DFT results

formula  space group  case  method  remark  result
Ni4TiSiO8  F-43m  -  PBE  -  total magnetic moment per atom 0.6 Bohr magnetons per atom
ordered InSnO3I0.5Br0.5  Fmmm  -  PBE  -  formation enthalpy -0.8 eV atom⁻¹
In2AlP3  P3m1  neutral indium self-interstitial, 24-atom simulation cell, with respect to the elemental phases  LDA  doubtful: it includes the strain energy of another functional's geometry  defect formation energy 3.4 eV
orthorhombic MgSiN2  Pna21  (100) surface, 13.3 Å film  revPBE  -  IP 4.6 eV
Li4PtPdGa2  R3m  neutral gallium on the platinum site, simulation box of 32 atoms  PBE  -  N(E) within ~0.4 eV of EF 0.326 states/eV per atom
(001) BaAg2SnS4 surface  I222  12.5 Å thin film  PBE  -  surface energy 0.2 J m⁻²
MgO  -  (001) film, about 8 Å thick  HSE06@PBE  -  IP 6.5 eV
CdZn2O3  P3m1  nitrogen-for-oxygen substitution (next to 4 Zn), 8.33% N-doped  PBE  -  cell length a 3.356 angstrom; unit-cell parameter c 8.441 angstrom; average distance from the dopant site to its 4 nearest neighbors 1.983 angstrom; ΔV/V (per-atom volumes) -0.213 %